Calculated properties

- orthorhombic NiTiSi: PBE density of states within about 0.4 eV of the Fermi level 0.525 states/eV per atom